Computed values

| formula | space group | system | functional | remark | result |
|---|---|---|---|---|---|
| reaction Ru(EtCp)(dmpd)* + O* → Ru(CH3C(CH)CHC(CH2)CH3)(EtCp)* + OH* on Ru(0001) precovered with 7.5 O per nm² | - | 1.59 nm² cell, dmpd: 2,4-dimethylpentadienyl | rev-vdW-DF2 | - | C-H bond length in the transition state (breaking bond) 1.51 Å; dTS(H-O), forming bond 1.33 Å; magnitude of the TS imaginary frequency with the slab atoms held fixed 1406 1/cm; Q_ads^TS (Bader, net) -0.30 e; zero-point vibrational energy correction to the forward reaction barrier -0.18 eV |
| [Zn(C2H8N2)(OH)(H2O)3]⁺ in aqueous solution | - | octahedral, singlet, ligand bound by 2 amine N; ligand, in any protonation state: ethylenediamine | ωB97M-V/SMD//B3LYP-D4 with 12 explicit outer waters | - | intrinsic atomic orbital charge summed over the explicit outer waters 0.03 e |
| cyclo[CH2CH2CH2CH2CH2CH2CH2CH2] surface species on rhodium (211) | - | - | detailed balance with unit sticking on r²SCAN+rVV10//rev-vdW-DF2 | the same calculation in rev-vdW-DF2 missed its lab check on binding energies; the slab's lower magnetic state isn't used | base-10 logarithm of the desorption rate constant in s⁻¹ at 200 °C 3.1; base-10 logarithm of the desorption rate constant in s⁻¹ at 300 °C 5.4; base-10 logarithm of the desorption rate constant in s⁻¹ at 400 °C 7.0 |
| a-InGaZnO4 (low density, 4.75 g/cc) | - | O atom (bonded to 2 In, 1 Ga and 1 Zn; 3.32 Å from the defect) at interstitial H (charge -1; as a hydroxyl; nearest metals Zn at 2.6 Å, In at 2.7 Å, Ga at 2.7 Å, Zn at 2.8 Å and Ga at 2.9 Å) | HSE06 on r²SCAN geometries | such values missed their lab check; a learned potential made the glass; metals trap two of the electrons, and in HSE06 such forms are almost never as stable as charge +1; includes a lasting rearrangement of the glass | ¹⁷O quadrupolar coupling constant C_Q -2.28 MHz |
| TiF4 adsorbed on the bare (111) facet of Ir | - | coverage 0.98 per nm², intact | vdW-DF2 | the same calculation in r2SCAN+rVV10 missed its lab check | adsorption energy, defined as E(adsorbate/surface) − E(surface) − E(free adsorbate) 0.11 eV |
| amorphous In-Ga-O with In:Ga = 1:2 | - | Ga atom (neighbours O at 1.88, 1.94, 2.11 and 2.12 Å; nearest metal Ga at 2.87 Å; 1.88 Å from the defect) with the most spin in its sphere at an O vacancy (charge +1; the missing O was bonded to 2 In and 1 Ga; nearest metals Ga at 1.9 Å, In at 2.7 Å, Ga at 3.0 Å, Ga at 3.2 Å and In at 3.2 Å) | HSE06 on r²SCAN geometries | not checked against measurements; a learned potential made the glass; it may ionize in a larger cell; this method's Ga and In couplings were 30 to 70% too small in two measured radicals; the isotropic part lacks core polarization; this form is never the stable one in HSE06 | a_iso for ⁶⁹Ga 4036 MHz; ⁶⁹Ga principal HFCC (smallest in magnitude) 3963 MHz; principal ⁶⁹Ga HFCC (middle in magnitude) 3968 MHz; principal ⁶⁹Ga HFCC (largest in magnitude) 4178 MHz |
| iridium monosilicide (102) surface | Pnma, no. 62 | outer planes as cut: Si/Ir/Si/Ir at depths of 0.0/0.1/0.4/1.0 Å, axes: 5.6 × 3.3 × 6.3 Å | optB88-vdW//rev-vdW-DF2 | not checked against measurements | γ_surf 2.71 J m⁻² |
| the gas-phase reaction Ni(CO)3(NMe3) → Ni(CO)3 + NMe3 | - | - | a collision-limit estimate on r²SCAN-D4//PBE0-D3(BJ) | not checked against measurements | log10 of the upper-bound first-order rate constant (s⁻¹) in the high-pressure limit at 200 °C 8.8; log10 of the upper-bound first-order rate constant (s⁻¹) in the high-pressure limit at 300 °C 10.6; log10 of the upper-bound first-order rate constant (s⁻¹) in the high-pressure limit at 400 °C 11.8 |
| antipolar orthorhombic (Pbca) ZrO2 with Lu on 3.12% of the cation sites and Nb on 3.12% of the cation sites | - | stress-free, one quasi-random Zr30LuNbO64 cell | r²SCAN+rVV10 | - | average effective coordination number of Lu 6.9; mean bond length around Lu 2.234 Å; average effective coordination number of Zr 6.8; mean bond length around Zr 2.149 Å; average effective coordination number of Nb 6.6; mean bond length around Nb 2.051 Å |
| germanium | - | substitutional niobium | DD-RSH-CAM | a charge may not be stable; a further charge may be stable; this method missed its lab check | highest stable charge state 1 e; lowest thermodynamically stable charge state -2 e |
| Co(cyclo[CCHCHCHCH])(CO)2 adsorbed on Si-terminated CoSi2(111) precovered with 1.3 Co(Cp) per nm² | - | 1.49 nm² cell | rev-vdW-DF2 | this method missed its lab check on clean surfaces; an adsorbed state may be short-lived | ΔΔE_ads vs. clean surface (positive = weaker binding) -0.01 eV |
| subsurface interstitial O under the Al/Ir-terminated IrAl(110) surface | - | the most weakly bound atom of an adsorbed layer of 9.8 O atoms/nm² (5 per cell), with the others left on the surface, most stable site 2.15 to 4.3 Å deep | rev-vdW-DF2 | a whole plane shifted sideways, so it may depend on the slab's size; metastable, as a structure with a displaced host atom lies lower | max. host atom displacement (combined effect of all O in the cell) 0.81 Å; energy needed to deform the host lattice to accommodate all O atoms in the cell 3.53 eV |